{"compound": "B4 ZnO", "system": "(Ga_Zn–N_O) defect complex, charge 0, Cs symmetry, local vibrational mode: the 2nd highest of 4", "method": "r2SCAN", "remark": "its lab check passed, but had no case like this; may lie within the host's longitudinal optical band", "harmonic ¹⁴N → ¹⁵N isotope shift for the defect N atom [cm-1]": -15.7}
{"compound": "zinc-blende GaP", "space_group": "F4̄3m", "system": "(N_P–O_P) defect complex, charge -1, C1 symmetry, local vibrational mode: the 4th highest of 5", "method": "r2SCAN", "remark": "the cell may be too small", "isotopic shift in harmonic frequency when the defect's ¹⁶O is replaced by ¹⁸O [cm-1]": -0.8, "harmonic ¹⁴N → ¹⁵N isotope shift for the defect N atom [cm-1]": -12.1}
{"compound": "ZB GaAs", "system": "(B_Ga–V_Ga) defect complex, charge -1, Cs symmetry, local vibrational mode: the 2nd highest of 3", "method": "r2SCAN", "¹¹B→¹⁰B isotope shift of the harmonic frequency for the defect's B atom [cm-1]": 21.6}
{"compound": "2H-WS₂", "system": "(Mo_W–Hᵢ) defect complex, 2H polytype, at the measured lattice, charge -1, Cs symmetry, local vibrational mode: the 3rd highest of 4, a bend or wag of H across its bond to S", "method": "r2SCAN", "deuterium isotopic shift Δν in the harmonic approximation (D substituted for the defect H) [cm-1]": -202.9, "harmonic frequency ratio r = ω(H)/ω(D) for deuterium substitution of the defect's hydrogen": 1.388, "Δω_harm (³²S → ³⁴S, one S at 1.45 Å from the defect H atom) [cm-1]": -0.5}